[HSE06 on r²SCAN geometries] InGaZnO4 quenched into the amorphous state at 270 K ps⁻¹, Ga atom (bonded to 4 O; 3.23 Å from the defect) at interstitial H (charge -1; as H on metal; nearest metals Zn at 1.6 Å, In at 1.9 Å, Zn at 2.9 Å, In at 3.1 Å and Ga at 3.2 Å) (remark: such values missed their lab check; a learned potential made the glass; usually not the lowest form at this charge): quadrupole coupling C_Q of ⁷¹Ga = 18.9 MHz